At the r2SCAN+rVV10 level, the etch step (*N)2(*NH)SiF + HF(g) → (*N)2SiF2···*NH2 (HF adding across the Si-N back bond (to *NH)) on OH/NH-terminated β-Si3N4(0001) (6.0 OH/nm², 6.0 NH/nm²) (periodic slab with a lateral area of 1.50 nm²) (remark: the surface is metastable, as it has a lower form) shows a product Si-F bond length (new bond) of 1.69 angstrom and a product N-H bond length (new bond) of 1.03 angstrom.

At the r2SCAN+rVV10 level, the etch step (*Ge)(*Si)SiF2 + F(g) → (*Ge)SiF3 + *Si• (F• breaking the Si-Si back bond; once the site has reacted with 1 F2) on Si0.5Ge0.5(100)-(2×1), with one F on each dimer atom (at a site where one Si atom starts bonded to F at 1.59, F at 1.59, Si at 2.34, Ge at 2.38 Å, 1.22 nm² cell) (remark: one random arrangement of the alloy; the path was followed in a higher electronic state) shows a Si-F distance of the newly formed bond in the product of 1.57 angstrom.